Calculated properties

formula  symmetry  system  functional  remark  result
V2Pt3S3Se7  Cm  two-dimensional (2D) nanosheet, N = 2 layers  PBEsol  -  largest local magnetic moment (spin contribution) 1.088 μB
Ga4NP3  R3m  Si substituting for P (site 2 of 3), 1 in 12  HSE06  doubtful: it includes the strain energy of another functional's geometry  substitution energy 2.16 eV
Ag2CuZn3  Cmmm  (010) surface, 19.0 Å film  PBEsol  -  mean density of states in a window of roughly ±0.2 eV centred on EF 0.265 states/eV per atom
Co6Ga5Ge  Cmmm  neutral gallium-site vacancy (site 1 of 3), 36-atom simulation cell, with respect to the elemental phases  LDA  doubtful: it includes the strain energy of another functional's geometry  E_form 1.74 eV
TiTa3Co7Cu  P3m1  neutral cobalt-site vacancy (next to 6 Co), 36-atom simulation cell, with respect to the elemental phases  PBEsol  -  E_form 2.14 eV
TiRuRhZn  -  (110) film, about 8 Å thick  vdW-DF-cx  -  mean density of states in a window of roughly ±0.2 eV centred on EF 0.620 states/eV per atom
MnSe  P63/mmc  -  LDA  not the ground state  mean density of states in a window of roughly ±0.4 eV centred on EF 1.017 states/eV per atom; spin polarization ratio near the Fermi energy -29.86 %; largest local magnetic moment (spin contribution) 3.280 μB
Y3PtAl3Si2  P-62m  -  PET-OMAD-S (machine-learned potential)  -  wavenumber of the lowest-lying optical phonon at the Brillouin zone centre (negative if imaginary) 105.6 cm^-1
BaSe2S  P-421m  (100) surface, 7.1 Å film  PBEsol+D3(BJ)  -  calculated smallest direct gap 1.335 eV
BaV2O6  C2/m  F substituting for O (site 2 of 3), 1 in 36  HSE06  -  calculated maximum gap around the Fermi energy 3.279 eV; calculated E_gap (HOMO-LUMO) 0.364 eV; total spin magnetic moment of the cell 1 μB; largest local magnetic moment (spin contribution) 0.326 μB
ordered Hg0.5Mg0.5Te  R3m  (11-20) face, 9.2 Å thick film  revTPSS  -  CBM depth below vacuum 3.96 eV
PtPd2Al  Fmmm  neutral aluminum antisite on the palladium site (12-fold site), 32-atom supercell  OFR2  -  mean density of states in a window of roughly ±0.4 eV centred on EF 0.470 states/eV per atom